Compound & Method & Remark & Result & experiment \\
\hline
C2/c Cu6Sn5(100) on Pm-3m ScF3(110) & r2SCAN+rVV10 & - & shortest distance across 2.05 Å; interface dipole -1.66 eV & - \\
Ta/6H-SiC(000-1) stack & r2SCAN with HSE06 band edges & this method failed its lab check & electron barrier 0.39 eV; hole barrier 2.52 eV & Ta on SiC (4H): Schottky barrier for electrons 1.1 eV (film, (0001) face, n-type, I-V) \\